DFT results

Y₂Cu₃Si (Pmm2, No. 25) / r²SCAN / computed band gap: 0.00 eV
CdZn3Te4 (P-4m2) / G0W0 with spin-orbit coupling / computed band gap: 2.00 eV
LiSrHf7O16 (P1) / PBE0 / computed band gap: 2.74 eV
In2TeSe2 (I41md) / HSEsol / computed band gap: 2.18 eV
AgCuInGaTe₄ (I4̄, No. 82) / r²SCAN / computed band gap: 0.54 eV
BaIn₂Te₄ (Cccm, No. 66) / G0W0 with spin-orbit coupling / computed band gap: 1.77 eV
β-Zn₂V₂O₇ (C2/m, No. 12) / HSE / computed band gap: 3.58 eV
Nb₂Se₉ (P1̄, No. 2) / HSE / computed band gap: 1.48 eV
Mn4Co8Ga3As (R-3m) / r²SCAN / computed band gap: 0.00 eV
Rb₃Au₃Sb₂ (R3̄m, No. 166) / r²SCAN+rVV10 / computed band gap: 1.28 eV
Pb₂₃GeO₂₄ (Amm2, No. 38) / HSE06+D3 / computed band gap: 1.58 eV
CdHfO3 (Pnma) / DD-r²SCANH with spin-orbit coupling / computed band gap: 4.87 eV
Ba₂SnTe₃ (C2/c, No. 15), no spin / HSEsol / computed band gap: 2.12 eV
Ba2Sr2Bi2S (I4/mmm) / HSE / computed band gap: 1.08 eV
Ta3O6N (Cm) / HSE / computed band gap: 3.18 eV
Mg₂HgZnTe₄ (I4̄2m, No. 121) / DD-r²SCANH with spin-orbit coupling / computed band gap: 1.88 eV